Computed values

Task: estimate the derived from HSE06, and from the study of self-trapping (r2SCAN, with the carrier's self-interaction removed), with any spin-orbit correction result for TlGeF5 (space group C2/c).
Answer: theoretical band gap (including any spin-orbit correction) minus the self-trapped hole level depth 3.05 eV

Q: What does derived from HSE06, and from the study of self-trapping (r2SCAN, with the carrier's self-interaction removed), with any spin-orbit correction give for orthorhombic BaSi6ON8 (space group No. 44)?
A: The theoretical band gap (including any spin-orbit correction) minus the self-trapped hole level depth is 4.20 eV.

Task: estimate the derived from HSE06, and from the study of self-trapping (r2SCAN, with the carrier's self-interaction removed), with any spin-orbit correction result for scheelite-type barium molybdate.
Answer: theoretical band gap (including any spin-orbit correction) minus the self-trapped hole level depth 3.67 eV

Q: What does derived from HSE06, and from the study of self-trapping (r2SCAN, with the carrier's self-interaction removed), with any spin-orbit correction give for monoclinic monocalcium aluminate (space group No. 11)?
A: The theoretical band gap (including any spin-orbit correction) minus the self-trapped hole level depth is 4.59 eV.

Task: estimate the derived from HSE06, and from the study of self-trapping (r2SCAN, with the carrier's self-interaction removed), with any spin-orbit correction result for rhombohedral lithium metaarsenate (space group No. 161).
Answer: theoretical band gap (including any spin-orbit correction) minus the self-trapped hole level depth 1.88 eV

Q: What does derived from HSE06, and from the study of self-trapping (r2SCAN, with the carrier's self-interaction removed), with any spin-orbit correction give for orthorhombic Ti2CdO5 (space group No. 63)?
A: The theoretical band gap (including any spin-orbit correction) minus the self-trapped hole level depth is 2.52 eV.

Q: What does derived from HSE06, and from the study of self-trapping (r2SCAN, with the carrier's self-interaction removed), with any spin-orbit correction give for orthorhombic Ti3Y2O9 (space group No. 62)?
A: The theoretical band gap (including any spin-orbit correction) minus the self-trapped hole level depth is 2.25 eV.

Q: What does derived from HSE06, and from the study of self-trapping (r2SCAN+rVV10, with the carrier's self-interaction removed), with any spin-orbit correction give for monoclinic LiLaC2O6 (space group No. 15)?
A: The theoretical band gap (including any spin-orbit correction) minus the self-trapped hole level depth is 4.70 eV.

Q: What does derived from HSE06, and from the study of self-trapping (r2SCAN+rVV10, with the carrier's self-interaction removed), with any spin-orbit correction give for rhombohedral MgHfB2O6 (space group No. 148)?
A: The theoretical band gap (including any spin-orbit correction) minus the self-trapped hole level depth is 4.58 eV.

Q: What does derived from HSE06, and from the study of self-trapping (r2SCAN, with the carrier's self-interaction removed), with any spin-orbit correction give for Ga8O5(BO4)(BO3)3 (space group Cm)?
A: The theoretical band gap (including any spin-orbit correction) minus the self-trapped hole level depth is 2.25 eV.

Task: estimate the derived from HSE06, and from the study of self-trapping (r2SCAN+rVV10, with the carrier's self-interaction removed), with any spin-orbit correction result for beta-SrCN2 (space group R-3m).
Answer: theoretical band gap (including any spin-orbit correction) minus the self-trapped hole level depth 3.37 eV

Task: estimate the derived from HSE06, and from the study of self-trapping (r2SCAN+rVV10, with the carrier's self-interaction removed), with any spin-orbit correction result for ilmenite-type magnesium metastannate (space group No. 148).
Answer: theoretical band gap (including any spin-orbit correction) minus the self-trapped hole level depth 2.78 eV